Simulation summary

| Compound | Space group | Case | Method | Remark | Result |
|---|---|---|---|---|---|
| Tb:HfO2 in the antipolar Pbca phase, 12.5 cation% Tb, with compensating V_O on 3.12% of O sites | - | fully relaxed Hf28Tb4O62 supercell, one special quasi-random structure | r2SCAN+rVV10 | - | average Bader charge of Tb 2.20 e; average Bader charge of Hf 2.72 e; average Bader charge of O -1.37 e |
| gas-phase dissociative ionization e⁻ + MgCp(iPr) → Mg(iPr)⁺ + Cp + 2 e⁻ | - | - | B2GP-PLYP-D3(BJ)//ωB97X-D3(BJ) | not checked against measurements | 0 K thermochemical limit for the reaction 9.83 eV |
| α-cristobalite SiO2(101) with 4.9 single silanols per nm² | - | N atom (in C8H19MoN2S; bonded to C and Mo; one of 2 alike) of the adsorbed product of the step O-Mo(NtBu)2(NMe2)* + H2S → O-Mo(NtBu)2(SH)* + HNMe2 (earlier: Mo(NtBu)2(NMe2)2 binds at O-H and loses NMe2 as HNMe2), coverage 0.61 per nm² | r2SCAN ΔSCF on r2SCAN+rVV10 geometries | its lab check passed, but had no case like this; the product may have lower forms | binding energy Eb of the nitrogen 1s level with respect to the vacuum level of the surface without adsorbates (calibrated to one measured line) 402.98 eV |
| solvated second intermediate (INT2) in OH⁻ cleavage of the Si-Si bond of cluster Si(SiH3)F2-SiH3 (Si model) in aqueous solution | - | 6 further explicit waters, etchant at 1 mol/L, associative path; at this point: with the bond broken and a new group on the center | B3LYP-D4/C-PCM | - | r(Si–Si_leaving) 6.822 Å; new-bond length d(Si–O) 1.611 Å; entering group–reaction centre–leaving group bond angle 49 degrees |
| cubic IrAl intermetallic | #221 | vacancy-mediated yttrium diffusion, on the Ir sublattice, in a pair with one Ir vacancy | PBEsol on r2SCAN geometries | not checked against measurements; an upper bound; activation energies built on it missed their lab check | activation energy for migration in three dimensions 4.17 eV; highest transition-state energy among the impurity hops, referenced to the ground-state impurity–vacancy complex 1.42 eV |
| O vacancy holding two H in amorphous In-Ga-Zn oxide (In:Ga:Zn = 4:2:3) | - | mean value over the sites | HISS + transition-state theory with r2SCAN prefactors | a learned potential made the glass; not checked against measurements; in r2SCAN it would probably ionise first at some sites; leaves out hops that are too fast for the theory, which lowers the mean | log10(rate/s⁻¹) at T = 400 °C, metal-bound H hopping to another metal by the lowest-barrier path, charge 0 6.9 |
| CH2OH adsorbed on Mo(110) precovered with 7.1 CO per nm² | - | 1.12 nm² cell | rev-vdW-DF2 | - | net QTAIM charge on the adsorbate -0.38 e; work function change upon adsorption, ΔΦ -0.61 eV; highest harmonic wavenumber of the adsorbate 3498 cm^-1 |
| AlN (aluminum nitride) | - | nitrogen-site sulfur neighboring aluminum-site hafnium, global-minimum configuration found for each charge state | DD-r2SCAN | the pair may not be bound; not checked against measurements | relaxation volume in charge state +2 with the Fermi level at the valence band maximum 20.4 Å3; relaxation volume for q = +2, EF at the CBM 34.5 Å3; sensitivity of the defect formation energy to biaxial tensile strain in the (001) plane, charge state +2, electron chemical potential at the VBM -348 meV/%; strain derivative of the defect formation energy under uniaxial tension along [100], charge state +2, Fermi level at the VBM -124 meV/% |
| Ag occupying an interfacial Si site in the coincidence-matched Si-terminated CoSi2(111)/β-Si3N4(0001) heterostructure | - | 0.49 nm² of interface per solute atom, surface cell ratio 4:1, relative rotation 0°, residual Si3N4 strain -1.2% / -1.2% | r²SCAN | not checked against measurements; an idealized interface, with no sites tried inside the Si3N4; depends on the coverage, as the cell is narrow; the fracture surfaces are metastable | free-surface segregation energy (substitutional, bulk CoSi2 reference, solute on the CoSi2 fracture face, negative = binding) -1.25 eV |
| hydroxylated monoclinic HfO2(-111) slab carrying 2.3 bridging and 2.3 terminal OH groups per square nanometer | - | band of the C-H stretch of CH2 bonded to C and Ga (the lower in wavenumber of 2 such; one mode per cell) at the reacting site after the step O-H* + GaEt3 → O-GaEt2* + C2H6, cell covering 1.3 square nanometres | GGA-PBEsol | not checked against measurements; the product may have lower forms | IIR per cell (E ⊥ surface) 9.8 km/mol |
| TS of the ligand exchange SiCl3CH3(g) + Al(CH3)3(g) → SiCl2(CH3)2(g) + Al(CH3)2Cl(g) | - | on the S = 0 spin surface | ωB97X-D3(BJ) | - | modulus of the imaginary frequency ω‡ 80 cm^-1; sum of Hirshfeld charges on the atoms of the first reactant -0.04 e |
| 4H-SiC | P63mc | Au on Si's site, 4H polytype, charge -1, spin 1, on the hexagonal site of Si, about Cs symmetry, nucleus: C with 4 Si at 1.87 to 1.89 Å, 4.78 Å from the atom with the most spin, mean of 2 alike | r2SCAN on HSE06 geometries | the ground state is unsure | Voronoi spin population of the atom 0.033 electrons |
| amorphous In-Ga oxide (In:Ga = 1:2) | - | O atom (bonded to 2 In and 2 Ga; 2.23 Å from the defect) at an O vacancy holding one H (charge -1; as H on metal; the missing O was bonded to 1 In and 3 Ga; nearest metals Ga at 1.4 Å, Ga at 2.0 Å, Ga at 2.3 Å, In at 3.1 Å and Ga at 3.3 Å) | HSE06 on r2SCAN geometries | such values missed their lab check; a learned potential made the glass; metals trap two of the electrons, and in HSE06 such forms are almost never as stable as charge +1 | electric quadrupole coupling constant C_Q of the O-17 nucleus 3.30 MHz |
| pre-reactive complex for the protonolysis reaction Ta(CH3)3Cl2 + HI → Ta(CH3)3ClI + HCl in the gas phase | - | singlet state | r2SCAN-D4//ωB97X-D3(BJ) | not checked against measurements | enthalpy relative to the separated reactants at 298 K -6.4 kJ/mol |
| (0001) surface of β-Si3N4 covered with NH2 (6.0 nm⁻²) and NH (6.0 nm⁻²) | - | reaction N-H* + Al2Me6 → N-Al2Me5* + CH4 (first ligand exchange), calculated in a cell of 1.50 square nanometers | transition-state theory on r2SCAN+rVV10 | this method missed its lab check on barriers; a lower path may exist | log10 k for the surface reaction of the adsorbed reactant (k in s⁻¹, 100 °C) -4.1; log10 k for the surface reaction of the adsorbed reactant (k in s⁻¹, 200 °C) -0.4; log10 k for the surface reaction of the adsorbed reactant (k in s⁻¹, 300 °C) 1.9; log10 k for the surface reaction of the adsorbed reactant (k in s⁻¹, 400 °C) 3.6 |
| the reaction Ir(hfac)(CO)2* → Ir(CF3C(O)CC(CF3)O)(CO)2* + H* on Ir(111) precovered with 1.2 hfac per nm² | - | 1.61 nm² cell, hfac: hexafluoroacetylacetonate | harmonic transition-state theory on r2SCAN+rVV10//rev-vdW-DF2 | the same calculation in rev-vdW-DF2 missed its lab check on clean surfaces' barriers; may be too fast, as any rise to the separated fragments isn't counted | log10 of the forward rate coefficient in s⁻¹ at 200 °C 6.9; log10 of the forward rate coefficient in s⁻¹ at 300 °C 7.9; log10 of the forward rate coefficient in s⁻¹ at 400 °C 8.6; log10 of the reactive sticking probability at 300 °C, assuming no blocking by the layer 0.0 |